Computed values

[DFT-r2SCAN] silicon (Fd-3m), ordered alloy with aluminum at a site fraction x = 1/16 on the silicon sublattice, neutral Si15Al cell of symmetry F-43m, in tension along [111], other stresses relaxed: length of the most stretched Si–Si bond at 22.5% tensile strain = 3.073 Å